{"formula": "BaAl2ZrO6", "sg": "P4/mmm", "xc": "GW (G0W0@r2SCAN)", "computed Eg^dir [eV]": 3.610}
{"formula": "Sc₅TiZn₆ intermetallic", "sg": "Immm, #71", "xc": "MACE-MPA-0 (machine-learned potential)", "polycrystalline shear modulus in the Voigt-Reuss-Hill approximation [GPa]": 39.84, "Young's modulus (Voigt–Reuss–Hill average) [GPa]": 99.01, "isotropic Poisson ratio (VRH)": 0.242, "polycrystalline longitudinal elastic wave velocity vl [km/s]": 4.788, "transverse sound velocity vt of the polycrystalline aggregate [km/s]": 2.791, "elastic Debye temperature θD [K]": 351.8}
{"formula": "Mo3S2Te4", "sg": "P3m1", "xc": "HSE06+D3(BJ)", "computed bandgap [eV]": 0.00}
{"formula": "barium cadmium bismuth fluoride (BaCdBiF)", "sg": "P4/nmm, #129", "xc": "HSE06", "E_f [eV atom⁻¹]": -1.88}